Computed values

| crystal | space group | case | functional | remark | ballistic conductance (Fermi level shifted by -0.2 eV) [G₀] | ballistic conductance (Fermi level shifted by -0.1 eV) [G₀] | ballistic conductance (Fermi level shifted by +0.1 eV) [G₀] | ballistic conductance (Fermi level shifted by +0.2 eV) [G₀] |
|---|---|---|---|---|---|---|---|---|
| PdSi | Pnma | free-standing 0.99 nm diameter [010] nanowire, 18 atoms per repeat, as Pd9Si9, 300 K, current along the wire | PBEsol + non-self-consistent spin-orbit coupling on rescaled r2SCAN geometries | not checked against measurements | 5.92 | 5.08 | 3.53 | 5.49 |